Calculated properties

Q: What does DFT-r2SCAN give for Chevrel phase InMo6S8 (remark: metallic, and in good metals electrons carry most of the heat)?
A: The bulk over shear modulus is 3.57, the longitudinal sound speed is 4.16 km/s, the transverse sound speed is 1.88 km/s, the mean sound speed is 2.12 km/s, the Debye temperature is 238 K and the minimum lattice thermal conductivity is 0.63 W/(m K).